Relaxed structures from a DFT study of these cases:
- C on O's site with added H near the interface of amorphous Al2O3 on amorphous InGaZn4O7
- C on O's site near the interface of amorphous Al2O3 on amorphous InGaZn4O7

They can include metastable forms and reference structures, such as a clean host or a free molecule. Learned potentials proposed many of the starting structures, and made any amorphous part.

A periodic cell (Al52CGa11In11O154Zn44, charge +3, net moment 1 μB), relaxed in r2SCAN:
273
Lattice="11 0 0 0 11 0 0 0 25.5228" pbc="T T T"
O 2.161 0.293 0.072
Al 3.599 1.328 0.066
Zn 0.55 1.352 0.146
O 5.549 3.953 0.146
Zn 3.562 4.345 0.081
Zn 2.419 6.825 0.145
Al 10.625 4.615 0.321
O 8.535 7.641 0.305
Zn 10.57 7.903 0.386
Zn 5.088 8.631 0.404
Ga 6.64 0.504 0.504
In 7.313 5.69 0.46
O 3.205 8.774 0.742
O 6.986 9.718 0.65
Zn 8.61 2.382 1.352
O 2.962 5.597 1.454
O 6.025 7.134 1.484
O 3.952 1.893 1.711
O 10.423 1.681 1.813
O 7.716 4.111 1.947
O 6.872 1.434 2.108
O 10.713 4.585 2.143
O 0.785 7.679 2.109
In 7.775 8.426 2.121
In 5.643 3.213 2.302
Zn 4.429 6.487 2.449
Zn 1.297 5.804 2.549
Zn 2.368 8.901 2.524
Zn 10.804 0.043 2.749
O 9.478 9.614 2.908
Ga 3.077 0.947 3.073
Zn 0.362 2.886 3.138
O 1.692 10.65 3.103
O 4.777 4.815 3.367
O 8.806 6.896 3.53
Zn 10.546 8.011 3.538
In 8.91 4.735 3.581
O 3.672 7.869 3.621
O 4.476 10.822 3.601
Zn 6.244 0.657 3.759
O 2.129 2.427 3.788
O 7.047 9.079 3.934
Zn 5.064 9.008 4.382
O 5.151 2.327 4.461
O 1.812 5.489 4.464
Ga 8.784 10.272 4.581
O 10.27 3.505 4.734
In 3.345 3.842 4.738
O 10.366 0.346 4.787
O 7.351 4.364 4.849
Zn 5.79 5.532 4.91
O 0.744 8.353 5.012
Zn 2.48 7.313 5.113
Ga 7.883 7.63 5.064
O 7.572 0.527 5.168
Zn 1.081 10.372 5.23
Zn 4.447 0.697 5.573
O 6.271 7.163 5.694
Zn 9.604 1.768 5.922
In 0.371 4.881 5.925
O 8.975 8.905 5.851
O 2.614 0.371 5.997
O 9.152 6.202 6.082
O 5.079 9.834 6.143
In 6.482 3.068 6.195
O 4.67 4.497 6.187
O 1.903 3.667 6.704
O 3.343 7.806 6.763
Zn 1.697 1.713 6.898
In 10.729 8.256 6.93
Zn 6.718 10.812 6.851
O 5.508 1.435 7.14
O 8.261 2.264 7.243
C 8.822 5.643 7.182
Zn 5.398 8.193 7.217
Zn 3.072 9.733 7.252
O 1.016 9.794 7.348
O 0.766 6.409 7.396
O 10.908 1.605 7.522
O 9.66 4.724 7.568
Zn 4.766 5.011 8.046
O 6.471 4.109 8.249
Zn 2.61 6.887 8.241
O 6.805 9.576 8.323
Zn 9.827 2.818 8.539
Zn 7.295 5.924 8.467
O 5.508 6.78 8.533
Zn 0.3 0.023 8.636
Zn 4.301 1.2 8.628
Ga 2.05 3.815 8.577
Zn 7.022 2.36 8.83
O 2.629 2.115 8.925
O 3.958 10.311 8.908
Zn 10.777 5.817 9.013
O 3.164 5.131 9.16
In 8.461 8.8 9.307
O 0.416 4.008 9.45
O 9.706 10.433 9.621
O 2.436 7.747 9.899
O 5.793 1.386 9.992
Zn 5.77 10.233 10.011
O 8.684 2.291 10.106
O 7.665 7.056 10.178
O 1.287 0.008 10.305
O 10.541 7.109 10.335
Zn 5.62 7.28 10.391
In 2.953 9.633 10.678
Ga 8.694 0.522 10.778
In 2.215 1.723 11.057
Ga 1.188 7.306 11.147
O 7.438 10.232 11.096
Zn 3.516 5.134 11.245
O 4.896 8.874 11.231
Ga 5.396 2.432 11.447
O 6.568 3.889 11.399
Zn 10.888 10.086 11.439
O 3.73 3.209 11.53
Ga 8.338 3.551 11.462
Zn 0.433 4.388 11.46
O 9.548 4.887 11.667
Zn 8.969 6.952 11.68
O 3.606 0.336 11.797
O 4.988 6.183 11.926
O 1.736 5.752 12.057
O 1.264 8.879 12.068
O 9.809 0.485 12.21
O 0.745 2.658 12.2
O 9.437 8.674 12.551
Zn 6.424 5.312 12.835
O 8.423 2.538 13.015
Zn 4.763 7.884 12.98
Zn 7.798 9.639 12.973
O 5.664 1.572 13.15
Ga 10.221 2 13.231
Al 4.155 0.497 13.438
O 8.033 6.245 13.524
Zn 9.701 5.321 13.748
Zn 0.009 8.599 13.675
O 3.027 7.516 13.849
Al 2.015 6.061 14.037
O 6.413 8.349 14.049
Zn 4.305 3.258 14.099
Ga 7.045 2.363 14.224
Zn 1.613 2.654 14.191
O 2.718 4.406 14.219
O 0.204 6.665 14.156
O 3.221 1.633 14.286
O 6.18 4.057 14.347
O 4.252 9.938 14.32
O 10.472 3.717 14.354
O 0.245 1.228 14.471
O 7.237 10.675 14.561
O 1.242 9.597 14.845
Al 7.607 7.309 14.934
Al 2.866 8.888 14.941
Al 5.829 9.756 15.227
Al 0.368 10.956 15.596
O 7.785 1.871 15.822
O 9.117 7.783 15.784
O 1.766 6.001 15.932
Al 8.125 0.161 15.999
O 4.317 5.691 15.986
Al 0.124 6.728 16.009
O 9.701 10.387 15.951
Al 10.729 3.755 16.093
Al 2.928 4.446 16.139
Al 5.876 4.784 16.072
O 1.467 3.24 16.241
O 4.583 3.239 16.157
O 6.803 6.38 16.165
O 5.339 0.152 16.526
O 10.081 5.397 16.538
O 3.191 8.386 16.587
O 6.44 8.905 16.665
O 7.369 4.154 16.994
Al 9.721 8.936 16.979
O 0.873 0.509 17.103
Al 4.825 1.77 17.105
O 0.326 8.178 17.065
O 9.827 2.862 17.245
Al 3.518 6.499 17.403
Al 1.592 1.982 17.528
Al 8.561 5.335 17.537
Al 7.933 2.527 17.561
O 7.726 0.012 17.742
Al 6.427 7.447 17.762
Al 1.915 8.637 17.823
O 3.266 1.517 17.918
O 3.034 4.738 17.907
Al 6.075 10.237 17.962
O 6.142 2.321 18.216
O 5.039 6.522 18.402
O 7.793 6.594 18.525
O 2.42 7.188 18.623
O 9.455 9.416 18.67
O 2.207 10.017 18.84
O 1.076 2.932 18.92
O 5.943 8.801 19.037
O 8.769 1.897 19.116
Al 10.186 3.058 19.108
O 9.173 4.569 19.096
Al 3.304 0.334 19.239
O 5.064 0.108 19.312
Al 8.924 0.132 19.251
Al 2.477 4.178 19.452
Al 5.712 3.099 19.721
O 3.903 3.106 20.077
O 6.439 4.691 20.055
O 1.117 5.277 20.065
Al 8.167 5.617 20.135
Al 5.177 5.934 20.064
Al 9.976 8.505 20.075
O 0.702 8.393 20.15
O 10.655 0.229 20.271
Al 1.994 6.95 20.321
Al 1.171 10.127 20.412
O 9.289 7.003 20.469
Al 5.003 8.659 20.539
O 3.554 5.589 20.63
O 7.733 10.792 20.572
Al 6.077 0.336 20.836
O 2.427 0.428 20.787
O 10.515 3.006 20.958
O 3.274 8.355 20.963
O 5.853 2.052 21.143
O 5.828 7.177 21.171
Al 0.559 4.34 21.416
Al 10.727 1.402 21.68
O 9.496 9.177 21.676
O 5.285 9.976 21.666
Al 4.184 2.61 21.814
O 8.359 5.521 22.007
O 2.168 3.748 22.066
O 1.8 6.629 22.131
Al 8.996 7.272 22.196
Al 8.364 10.461 22.25
O 0.944 10.047 22.36
O 9.226 1.088 22.55
Al 3.264 5.346 22.489
Al 2.332 0.307 22.578
Al 2.924 8.094 22.72
O 3.933 1.144 22.79
O 4.656 4.06 22.772
O 6.815 0.308 23.029
O 1.044 1.596 22.978
O 10.785 4.802 22.963
Al 5.924 7.245 23.04
O 7.618 7.882 23.062
O 4.164 6.863 23.155
Al 8.955 4.539 23.292
O 10.39 7.482 23.305
O 7.531 3.352 23.371
Al 10.585 9.306 23.362
Al 5.052 10.575 23.389
Al 7.885 1.639 23.547
O 3.241 9.851 23.505
Al 0.774 6.353 23.632
Al 1.632 3.267 23.784
Al 5.991 4.166 23.898
O 8.923 9.906 23.938
O 2.296 5.11 24.109
O 6.432 5.845 24.088
O 5.759 8.863 24.13
O 1.885 7.882 24.196
Al 7.678 8.842 24.594
O 2.999 2.721 24.786
Al 2.1 9.559 25.009
O 5.037 0.404 25.111
O 0.382 3.197 25.124
O 9.029 4.751 25.073
O 0.273 9.559 25.08
O 8.011 1.473 25.279
O 0.355 6.149 25.43

A periodic cell (Al52CGa11In11O154Zn44, charge +3, net moment 1 μB), relaxed in r2SCAN:
273
Lattice="11 0 0 0 11 0 0 0 25.5228" pbc="T T T"
O 2.179 0.29 0.052
Zn 0.557 1.336 0.127
Al 3.619 1.321 0.051
Zn 3.592 4.325 0.099
Zn 2.459 6.804 0.102
O 5.58 3.932 0.151
Al 10.638 4.619 0.331
O 8.541 7.637 0.349
Zn 10.573 7.902 0.432
Zn 5.101 8.644 0.414
Ga 6.665 0.49 0.507
In 7.337 5.701 0.489
O 6.999 9.706 0.644
O 3.207 8.761 0.736
Zn 8.634 2.38 1.353
O 2.986 5.596 1.437
O 6.035 7.147 1.503
O 3.976 1.881 1.697
O 10.438 1.649 1.788
O 7.756 4.104 1.989
O 6.908 1.411 2.118
O 0.757 7.652 2.145
O 10.733 4.589 2.157
In 7.747 8.442 2.189
In 5.691 3.168 2.28
Zn 4.433 6.496 2.441
Zn 1.33 5.797 2.533
Zn 2.34 8.878 2.512
Zn 10.782 0.012 2.747
O 9.503 9.567 2.905
Ga 3.08 0.924 3.042
Zn 0.385 2.832 3.102
O 1.689 10.644 3.074
O 4.84 4.797 3.306
In 8.967 4.747 3.619
O 8.686 6.941 3.594
O 3.674 7.887 3.591
Zn 10.505 7.979 3.579
O 4.464 10.861 3.647
Zn 6.349 0.504 3.743
O 2.167 2.419 3.763
O 7 9.519 3.798
O 1.949 5.454 4.42
Zn 5.089 9.017 4.388
O 5.246 2.348 4.483
Ga 8.745 10.233 4.584
O 10.318 3.388 4.693
In 3.46 3.793 4.666
O 10.373 0.276 4.782
Zn 5.78 5.606 4.843
O 7.409 4.539 4.956
O 0.794 8.348 4.99
Zn 2.532 7.31 5.092
Zn 1.121 10.379 5.184
O 7.682 0.614 5.309
Ga 7.902 7.423 5.316
O 6.089 7.399 5.381
Zn 4.493 0.737 5.551
O 9.798 5.799 5.747
In 0.582 4.735 5.834
O 8.966 8.85 5.837
Zn 9.57 1.731 5.884
O 2.652 0.372 5.99
O 4.716 4.556 6.143
In 6.52 3.129 6.179
O 5.071 9.879 6.178
C 8.806 6.073 6.516
O 2.023 3.575 6.717
O 3.352 7.802 6.769
Zn 1.695 1.642 6.938
In 10.816 8.244 6.885
Zn 6.72 10.802 6.863
O 5.578 1.488 7.188
Zn 5.385 8.184 7.189
Zn 3.119 9.752 7.237
O 8.364 2.529 7.261
O 0.811 6.32 7.383
O 1.067 9.783 7.365
O 10.897 1.547 7.513
O 8.844 5.687 7.737
Zn 4.703 5.041 7.995
Zn 2.571 6.886 8.233
O 6.385 4.098 8.322
O 6.793 9.546 8.328
Zn 9.86 2.794 8.537
O 5.497 6.784 8.516
Zn 4.291 1.244 8.627
Ga 1.998 3.82 8.582
Zn 0.289 10.977 8.645
Zn 7.016 2.332 8.786
Zn 7.166 5.718 8.934
Zn 10.604 5.892 8.864
O 3.946 10.354 8.926
O 2.597 2.134 8.98
O 3.128 5.117 9.168
O 0.264 4.057 9.294
In 8.419 8.782 9.361
O 9.683 10.407 9.62
O 2.44 7.751 9.893
O 5.79 1.39 10.003
Zn 5.739 10.254 10.012
O 8.662 2.266 10.1
O 1.256 0.016 10.329
O 7.604 7.064 10.281
O 10.493 7.1 10.306
Zn 5.487 7.332 10.364
In 2.918 9.647 10.678
Ga 8.67 0.504 10.77
In 2.207 1.723 11.092
Ga 1.151 7.299 11.097
O 7.42 10.204 11.087
Zn 3.487 5.129 11.252
O 4.856 8.904 11.254
Ga 5.394 2.446 11.446
O 6.563 3.913 11.384
Zn 0.373 4.415 11.369
Ga 8.324 3.525 11.457
Zn 10.863 10.088 11.456
O 3.728 3.213 11.567
O 9.508 4.888 11.657
Zn 8.968 6.951 11.725
O 3.589 0.334 11.811
O 4.963 6.191 11.912
O 1.691 5.744 12.017
O 1.232 8.857 12.047
O 0.692 2.693 12.137
O 9.768 0.482 12.214
O 9.423 8.681 12.558
Zn 6.412 5.334 12.825
O 8.415 2.553 13.027
Zn 4.749 7.883 12.991
Zn 7.781 9.639 12.979
O 5.664 1.576 13.149
Ga 10.213 2.003 13.215
Al 4.15 0.502 13.446
O 8.029 6.241 13.541
Zn 0.006 8.591 13.669
Zn 9.685 5.294 13.755
O 3.006 7.512 13.842
Al 1.984 6.062 14.026
Zn 4.295 3.272 14.086
O 0.179 6.659 14.144
O 6.401 8.344 14.055
Ga 7.031 2.375 14.231
Zn 1.599 2.674 14.188
O 2.703 4.416 14.205
O 3.21 1.649 14.275
O 6.169 4.072 14.337
O 4.242 9.939 14.328
O 0.274 1.207 14.409
O 10.479 3.703 14.359
O 7.226 10.671 14.565
O 1.236 9.588 14.835
Al 7.602 7.313 14.946
Al 2.858 8.88 14.942
Al 5.819 9.757 15.238
Al 0.37 10.961 15.569
O 7.779 1.872 15.821
O 9.118 7.789 15.788
O 1.738 5.995 15.918
O 9.701 10.397 15.941
Al 8.12 0.163 15.998
O 4.307 5.697 15.985
Al 0.102 6.735 16.002
Al 10.73 3.763 16.102
Al 2.914 4.46 16.134
Al 5.868 4.786 16.072
O 1.466 3.242 16.238
O 4.584 3.242 16.151
O 6.798 6.381 16.174
O 5.338 0.153 16.531
O 10.065 5.398 16.533
O 3.187 8.38 16.588
O 6.439 8.905 16.67
O 7.365 4.153 16.989
Al 9.725 8.95 16.978
O 0.88 0.515 17.073
Al 4.826 1.775 17.107
O 0.325 8.182 17.062
O 9.827 2.86 17.244
Al 3.526 6.501 17.416
Al 1.597 1.981 17.523
Al 8.552 5.333 17.542
Al 7.933 2.527 17.563
O 7.729 0.012 17.742
Al 6.429 7.449 17.772
Al 1.912 8.637 17.828
O 3.268 1.518 17.922
O 3.029 4.741 17.904
Al 6.078 10.24 17.971
O 6.143 2.323 18.218
O 5.044 6.519 18.411
O 7.793 6.593 18.531
O 2.42 7.188 18.626
O 9.46 9.42 18.671
O 2.203 10.024 18.838
O 1.078 2.929 18.914
O 5.946 8.8 19.041
O 8.77 1.897 19.117
Al 10.189 3.056 19.112
O 9.173 4.566 19.096
Al 3.308 0.335 19.245
O 5.068 0.11 19.319
Al 8.927 0.133 19.259
Al 2.481 4.175 19.451
Al 5.714 3.098 19.727
O 3.905 3.105 20.08
O 6.445 4.689 20.059
O 1.123 5.27 20.068
Al 8.174 5.614 20.142
Al 5.186 5.933 20.076
Al 9.979 8.504 20.077
O 0.706 8.394 20.152
O 10.659 0.23 20.273
Al 1.999 6.946 20.325
Al 1.172 10.128 20.418
O 9.295 7 20.471
Al 5.011 8.656 20.547
O 3.561 5.588 20.633
O 7.737 10.791 20.575
O 2.429 0.425 20.794
Al 6.083 0.337 20.851
O 10.527 3.002 20.96
O 3.28 8.351 20.961
O 5.856 2.054 21.148
O 5.838 7.177 21.181
Al 0.57 4.335 21.424
Al 10.735 1.399 21.688
O 9.495 9.172 21.676
O 5.291 9.973 21.67
Al 4.188 2.613 21.823
O 8.367 5.521 22.013
O 2.18 3.745 22.074
O 1.805 6.623 22.132
Al 9.001 7.274 22.199
Al 8.37 10.457 22.257
O 0.94 10.053 22.367
Al 3.273 5.345 22.495
Al 2.338 0.306 22.587
O 9.233 1.084 22.553
Al 2.932 8.093 22.718
O 3.939 1.144 22.796
O 4.671 4.064 22.778
O 6.822 0.31 23.023
O 1.05 1.598 22.989
O 10.794 4.798 22.97
Al 5.933 7.245 23.058
O 7.629 7.872 23.084
O 4.17 6.862 23.159
Al 8.964 4.542 23.302
O 10.395 7.48 23.303
O 7.544 3.354 23.37
Al 10.592 9.301 23.379
Al 5.064 10.562 23.395
Al 7.891 1.641 23.547
O 3.249 9.846 23.5
Al 0.775 6.357 23.635
Al 1.643 3.273 23.796
Al 6.009 4.168 23.907
O 8.931 9.901 23.945
O 2.309 5.113 24.115
O 6.437 5.848 24.116
O 5.762 8.858 24.131
O 1.885 7.884 24.186
Al 7.698 8.828 24.62
O 3.018 2.722 24.783
Al 2.107 9.552 25.009
O 5.057 0.395 25.11
O 0.4 3.2 25.139
O 9.039 4.746 25.085
O 0.281 9.552 25.095
O 8.019 1.478 25.278
O 0.366 6.152 25.433

A periodic cell (Al52CGa11In11O154Zn44, charge +3, net moment 1 μB), relaxed in r2SCAN:
273
Lattice="11 0 0 0 11 0 0 0 25.5228" pbc="T T T"
O 2.182 0.279 0.081
Al 3.62 1.312 0.065
Zn 3.593 4.322 0.077
Zn 2.462 6.806 0.098
Zn 0.559 1.319 0.17
O 5.576 3.923 0.152
Al 10.645 4.601 0.304
O 8.552 7.627 0.35
Zn 10.583 7.9 0.428
Zn 5.119 8.649 0.42
Ga 6.668 0.471 0.515
In 7.341 5.691 0.478
O 7.004 9.686 0.646
O 3.225 8.759 0.738
Zn 8.639 2.331 1.364
O 2.993 5.593 1.42
O 6.06 7.128 1.515
O 3.97 1.875 1.713
O 10.445 1.631 1.839
O 7.733 4.064 1.98
O 6.914 1.4 2.118
O 10.753 4.563 2.119
O 0.799 7.657 2.122
In 7.773 8.421 2.199
In 5.674 3.154 2.289
Zn 4.429 6.498 2.409
Zn 1.327 5.792 2.502
Zn 2.367 8.88 2.521
Zn 10.764 10.998 2.827
O 9.521 9.513 2.929
Ga 3.08 0.915 3.064
Zn 0.393 2.86 3.118
O 1.699 10.635 3.107
O 4.782 4.788 3.311
In 8.955 4.704 3.55
O 8.818 6.851 3.56
O 3.737 7.904 3.593
Zn 10.56 7.953 3.582
O 7.003 9.559 3.749
O 4.494 10.927 3.705
Zn 6.417 0.535 3.788
O 2.171 2.42 3.775
O 1.937 5.489 4.399
Zn 5.153 9.042 4.409
O 5.426 2.406 4.494
O 10.31 3.502 4.688
In 3.401 3.815 4.697
Ga 8.729 10.058 4.652
O 10.364 0.178 4.845
Zn 5.611 5.727 4.807
O 7.423 4.91 4.993
O 0.835 8.326 4.995
Zn 2.575 7.334 5.089
Zn 1.163 10.368 5.227
Ga 7.994 7.016 5.325
O 7.754 0.5 5.396
O 6.194 7.423 5.395
Zn 4.536 0.798 5.575
In 0.52 4.877 5.818
O 8.982 8.578 5.79
Zn 9.511 1.6 5.946
O 2.682 0.435 6.008
O 4.685 4.591 6.143
O 9.616 5.884 6.131
In 6.553 3.311 6.173
O 5.078 9.908 6.196
O 1.936 3.619 6.675
O 3.405 7.819 6.752
Zn 1.651 1.674 6.927
In 10.846 8.225 6.896
Zn 6.702 10.818 6.917
O 5.618 1.567 7.191
O 8.372 2.661 7.199
Zn 5.458 8.176 7.187
Zn 3.176 9.773 7.23
O 1.104 9.785 7.343
C 9.14 5.878 7.352
O 0.88 6.336 7.404
O 7.994 6.412 7.402
O 10.852 1.527 7.519
Zn 4.671 5.06 8.007
Zn 2.625 6.923 8.238
O 6.376 4.144 8.333
O 6.764 9.533 8.351
Zn 9.863 2.825 8.531
Ga 1.974 3.856 8.544
Zn 4.286 1.278 8.605
O 5.364 6.818 8.584
Zn 0.283 10.949 8.628
Zn 6.992 2.353 8.748
Zn 10.494 5.832 8.844
O 2.582 2.161 8.93
O 3.947 10.39 8.942
Zn 7.022 5.741 9.108
O 3.11 5.118 9.179
O 0.272 4.044 9.319
In 8.388 8.774 9.382
O 9.664 10.403 9.598
O 2.494 7.763 9.915
O 5.779 1.414 9.995
Zn 5.722 10.286 10.033
O 8.634 2.28 10.06
O 1.24 0.034 10.31
O 10.521 7.049 10.304
O 7.568 7.092 10.35
Zn 5.356 7.396 10.391
Ga 8.665 0.519 10.747
In 2.901 9.682 10.691
In 2.185 1.755 11.048
Ga 1.169 7.299 11.076
O 7.412 10.228 11.087
Zn 3.476 5.133 11.259
O 4.835 8.969 11.315
Ga 5.383 2.464 11.442
Ga 8.311 3.528 11.44
O 6.552 3.94 11.367
Zn 0.369 4.437 11.372
Zn 10.849 10.094 11.444
O 3.716 3.222 11.553
O 9.496 4.883 11.661
Zn 8.99 6.955 11.729
O 3.545 0.374 11.824
O 4.94 6.208 11.932
O 1.694 5.756 12.027
O 1.221 8.864 12.026
O 0.701 2.715 12.145
O 9.778 0.515 12.176
O 9.423 8.701 12.545
Zn 6.411 5.358 12.82
O 8.4 2.549 13.006
Zn 4.738 7.894 13.024
Zn 7.768 9.641 12.973
O 5.65 1.592 13.143
Ga 10.21 2.02 13.205
Al 4.134 0.516 13.45
O 8.026 6.254 13.545
Zn 0.011 8.595 13.654
Zn 9.671 5.295 13.756
O 2.99 7.523 13.848
Al 1.974 6.066 14.018
Zn 4.295 3.28 14.096
O 0.166 6.665 14.138
O 6.399 8.352 14.061
Ga 7.027 2.384 14.224
Zn 1.605 2.668 14.177
O 2.701 4.42 14.204
O 3.22 1.654 14.321
O 6.169 4.084 14.33
O 4.235 9.948 14.33
O 0.267 1.21 14.396
O 10.458 3.701 14.357
O 7.22 10.678 14.56
O 1.229 9.595 14.83
Al 2.849 8.89 14.947
Al 7.598 7.319 14.951
Al 5.814 9.766 15.238
Al 0.363 10.968 15.562
O 7.775 1.879 15.814
O 9.115 7.792 15.791
O 1.725 5.996 15.91
O 9.697 10.403 15.937
Al 8.116 0.169 15.992
O 4.302 5.706 15.983
Al 0.089 6.74 15.995
Al 10.723 3.764 16.096
Al 2.901 4.472 16.128
Al 5.863 4.789 16.071
O 1.46 3.247 16.232
O 4.595 3.255 16.156
O 6.795 6.384 16.178
O 5.337 0.157 16.53
O 10.058 5.399 16.529
O 3.183 8.384 16.59
O 6.435 8.908 16.67
O 7.361 4.155 16.989
Al 9.724 8.957 16.976
O 0.876 0.52 17.066
Al 4.825 1.78 17.101
O 0.321 8.184 17.06
O 9.824 2.86 17.241
Al 3.527 6.505 17.418
Al 1.596 1.984 17.514
Al 8.548 5.335 17.539
Al 7.93 2.529 17.56
O 7.729 0.015 17.738
Al 6.428 7.452 17.773
Al 1.906 8.635 17.827
O 3.267 1.52 17.915
O 3.024 4.745 17.9
Al 6.077 10.242 17.969
O 6.143 2.32 18.217
O 5.043 6.521 18.413
O 7.791 6.593 18.533
O 2.419 7.188 18.627
O 9.457 9.42 18.67
O 2.197 10.024 18.832
O 1.077 2.928 18.909
O 5.948 8.802 19.042
O 8.769 1.897 19.115
Al 10.187 3.055 19.107
O 9.172 4.565 19.092
Al 3.305 0.335 19.236
O 5.064 0.107 19.317
Al 8.925 0.133 19.255
Al 2.479 4.172 19.445
Al 5.713 3.095 19.724
O 3.904 3.104 20.076
O 6.443 4.686 20.058
O 1.123 5.267 20.069
Al 8.172 5.611 20.139
Al 5.185 5.931 20.077
O 0.704 8.39 20.146
Al 9.976 8.501 20.073
O 10.658 0.226 20.271
Al 1.997 6.943 20.324
Al 1.172 10.123 20.413
O 9.296 6.995 20.47
Al 5.01 8.654 20.547
O 3.56 5.585 20.633
O 7.735 10.791 20.573
Al 6.08 0.334 20.846
O 2.432 0.421 20.787
O 10.525 2.999 20.957
O 3.279 8.349 20.962
O 5.854 2.051 21.145
O 5.837 7.175 21.183
Al 0.569 4.33 21.422
Al 10.734 1.395 21.682
O 9.492 9.168 21.674
O 5.291 9.971 21.67
Al 4.186 2.607 21.818
O 8.365 5.513 22.009
O 2.179 3.736 22.071
O 1.805 6.619 22.132
Al 9.002 7.267 22.198
Al 8.37 10.454 22.254
O 0.947 10.039 22.358
Al 3.27 5.338 22.493
Al 2.341 0.297 22.578
O 9.235 1.079 22.552
Al 2.931 8.09 22.718
O 3.941 1.138 22.793
O 4.667 4.055 22.779
O 6.822 0.304 23.025
O 1.055 1.585 22.975
O 10.791 4.791 22.969
Al 5.931 7.239 23.058
O 7.632 7.857 23.09
O 4.167 6.855 23.16
Al 8.961 4.532 23.295
O 10.398 7.476 23.299
O 7.541 3.343 23.372
Al 10.595 9.297 23.373
Al 5.066 10.56 23.395
O 3.249 9.845 23.505
Al 7.894 1.631 23.551
Al 0.774 6.35 23.632
Al 1.643 3.246 23.789
Al 6.006 4.156 23.906
O 8.932 9.894 23.942
O 2.306 5.098 24.111
O 6.431 5.837 24.113
O 5.764 8.852 24.129
O 1.887 7.881 24.187
Al 7.705 8.818 24.62
O 3.014 2.706 24.788
Al 2.113 9.549 25.014
O 5.058 0.388 25.118
O 0.39 3.167 25.126
O 9.036 4.736 25.08
O 0.285 9.552 25.089
O 8.026 1.455 25.28
O 0.365 6.143 25.426
